First-principles data

[GAM] SrMn2Sb2 in P-3m1, Si substituting for Sb, 1 in 12 (remark: doubtful: it includes the strain energy of another functional's geometry): substitution energy = 1.0 eV
[HSE] SrAg2GaS4, (100) film, about 10 Å thick (on the ordered crystal's own axes), with Te for the outermost S: density of states within about 0.2 eV of the Fermi level = 0.382 states/eV per atom
[TASK] potassium plutonium chloride K2PuCl6 in #12, (1 1 0) surface plane, 11.7 Å film: largest spin moment on one atom = 4.483 μB
[HSE] intermetallic MnPdGa2(1 1 0) surface in #123, 3.9 Å film: theoretical band gap = 0.0 eV
[GGA-PBEsol] intermetallic Mg14GaSn in #123: density of states within about 0.4 eV of the Fermi level = 0.409 states/eV per atom
[OFR2] Ti2As in P31m, Sc substituting for Ti (12-fold site), 1 in 18 (remark: doubtful: it includes the strain energy of another functional's geometry): substitution energy = 0.0 eV
[HSE] scandium aluminum germanide ScAlGe in #63, (1 0 0) surface plane, 5.9 Å film (remark: doubtful): density of states within about 0.2 eV of the Fermi level = 0.340 states/eV per atom
[HSE] Cu2HgGeS2Se2 in Fmm2, (110) surface, 5.6 Å film: theoretical band gap = 2.0 eV